Calculated properties

Al(CH₃)₂Cl adsorbed on the mixed aluminum/iridium-terminated (110) face of IrAl already covered with 7.8 CH₃ species per square nanometer, cell cross-section 1.02 nm^2 by RPBE//rev-vdW-DF2 (remark: the same calculation in rev-vdW-DF2 missed its lab check on clean surfaces; it binds differently on the clean surface) => change in E_ads with respect to the pristine surface (positive = less strongly bound) 1.12 eV
Si₂H₆ adsorbed on the mixed nickel/silicon-terminated (111) face of NiSi already covered with 1.7 CH₂CHCH₂ species per square nanometer, cell cross-section 1.16 nm^2 by rev-vdW-DF2 (remark: this method missed its lab check on clean surfaces; an adsorbed state may be short-lived; it may split as it lands; it binds differently on the clean surface) => change in E_ads with respect to the pristine surface (positive = less strongly bound) -0.03 eV
C₆H₆-precovered Mo(110) (1.7 C₆H₆ per nm²) with adsorbed CH₃CH(CH₃)OH, cell cross-section 1.75 nm^2 by RPBE//rev-vdW-DF2 (remark: the same calculation in rev-vdW-DF2 missed its lab check on clean surfaces; the clean surface's cell may differ in width) => change in E_ads with respect to the pristine surface (positive = less strongly bound) 0.38 eV
IrCp(CO)2 adsorbed on Ir(211) precovered with 7.7 O per nm², 1.82 nm² cell by optB88-vdW//rev-vdW-DF2 (remark: the same calculation in rev-vdW-DF2 missed its lab check on clean surfaces; an adsorbed state may be short-lived; an adsorbate's ring lies on the surface, and has nearly left its metal; a pose with a barely broken bond is lower; it may split as it lands) => change in E_ads with respect to the pristine surface (positive = less strongly bound) 2.67 eV
single O atom on the Rh(111) surface bearing 1.9 CH3C5H4 per nm², cell cross-section 1.57 nm^2 by r²SCAN+rVV10//rev-vdW-DF2 (remark: the same calculation in rev-vdW-DF2 missed its lab check on clean surfaces; the slab's lower magnetic state isn't used; the clean surface's cell may differ in width) => change in E_ads with respect to the pristine surface (positive = less strongly bound) 0.04 eV
IrCl(CO)3 adsorbed on Si-terminated IrSi(011) (axes b < a < c) precovered with 7.6 CH3 per nm², 1.57 nm² cell by rev-vdW-DF2 (remark: this method missed its lab check on clean surfaces; an adsorbed state may be short-lived; it may split as it lands; it binds differently on the clean surface) => change in E_ads with respect to the pristine surface (positive = less strongly bound) 2.48 eV
MoO₂Br₂/Si-terminated Mo₃Si(110) with an O precoverage of 11.8 nm⁻², cell cross-section 1.35 nm^2 by r²SCAN+rVV10//rev-vdW-DF2 (remark: the same calculation in rev-vdW-DF2 missed its lab check on clean surfaces; the surface itself rearranges; the layer rearranges into a higher form than its reference, and a lower one may exist; it may split as it lands; the layer has a lower arrangement that the search missed) => change in E_ads with respect to the pristine surface (positive = less strongly bound) 0.76 eV
SiHCl₃ on MnP-type RhSi(011) (axes b < a < c), Si termination, precovered with 10.1 F per nm², cell cross-section 1.58 nm^2 by RPBE//rev-vdW-DF2 (remark: the same calculation in rev-vdW-DF2 missed its lab check on clean surfaces; the surface itself rearranges; the layer rearranges into a lower form than its reference; may include a further rebuilding of the surface; it binds differently on the clean surface) => change in E_ads with respect to the pristine surface (positive = less strongly bound) 0.42 eV
CH2OH adsorbed on Ru(10-15) precovered with 1.2 dmpd per nm², 1.69 nm² cell, dmpd: 2,4-dimethylpentadienyl by rev-vdW-DF2 (remark: this method missed its lab check on clean surfaces; the clean surface's cell may differ in width) => change in E_ads with respect to the pristine surface (positive = less strongly bound) 0.16 eV
TiCl₄ adsorbed on the Si-terminated (111) face of C54-type TiSi₂ after preadsorption of 17.6 H atoms per nm², cell cross-section 1.36 nm^2 by optB88-vdW//rev-vdW-DF2 (remark: the same calculation in rev-vdW-DF2 missed its lab check on clean surfaces; the surface itself rearranges; the layer has a lower arrangement that the search missed; the search may have missed a lower arrangement of the layer; may include a further rebuilding of the surface; it binds differently on the clean surface) => change in E_ads with respect to the pristine surface (positive = less strongly bound) 0.23 eV
Al(CH3)2Cl adsorbed on Al/Sc-terminated Al3Sc(111) precovered with 5.2 I per nm², 1.16 nm² cell by rev-vdW-DF2 (remark: this method missed its lab check on clean surfaces; the layer rearranges into a higher form than its reference, and a lower one may exist; an adsorbed state may be short-lived) => change in E_ads with respect to the pristine surface (positive = less strongly bound) 0.55 eV
NbF₅ on Si-terminated NbSi₂(101̄2) with 6.5 preadsorbed CH₃ per nm², cell cross-section 1.53 nm^2 by RPBE//rev-vdW-DF2 (remark: the same calculation in rev-vdW-DF2 missed its lab check on clean surfaces; the surface itself rearranges; an adsorbed state may be short-lived; a ligand has nearly left the adsorbed molecule; may include a further rebuilding of the surface; it binds differently on the clean surface) => change in E_ads with respect to the pristine surface (positive = less strongly bound) -0.55 eV
SiHCl₃ on Ni-terminated δ-Ni₂Si(100) (b < a < c setting) with 2.9 CH₂CHCH₂ nm⁻² preadsorbed, cell cross-section 1.05 nm^2 by rev-vdW-DF2 (remark: this method missed its lab check on clean surfaces; the layer rearranges into a higher form than its reference, and a lower one may exist; a pose with a barely broken bond is lower; an adsorbed state may be short-lived; it may split as it lands) => change in E_ads with respect to the pristine surface (positive = less strongly bound) 0.90 eV
atomic H adsorbed on Si-terminated CoSi2(111) precovered with 2.7 (Cp) per nm², cell cross-section 1.49 nm^2 by RPBE//rev-vdW-DF2 (remark: the same calculation in rev-vdW-DF2 missed its lab check on clean surfaces; the search may have missed a lower arrangement of the layer; the clean surface's cell may differ in width) => change in E_ads with respect to the pristine surface (positive = less strongly bound) 0.03 eV
HCl adsorbed on Ru/Si-terminated CsCl-type RuSi(110) precovered with 8.2 Cl per nm², 0.97 nm² cell by optB88-vdW//rev-vdW-DF2 (remark: the same calculation in rev-vdW-DF2 missed its lab check on clean surfaces; the surface itself rearranges; the layer has a lower arrangement that the search missed; the search may have missed a lower arrangement of the layer; it binds differently on the clean surface) => change in E_ads with respect to the pristine surface (positive = less strongly bound) -0.06 eV
Al(CH₃)₂Cl adsorbed on (110)-oriented, Al/Co-terminated CoAl after prior adsorption of 6.6 Cl atoms per nm², cell cross-section 0.91 nm^2 by rev-vdW-DF2 (remark: this method missed its lab check on clean surfaces; an adsorbed state may be short-lived; it may split as it lands; it binds differently on the clean surface) => change in E_ads with respect to the pristine surface (positive = less strongly bound) 1.24 eV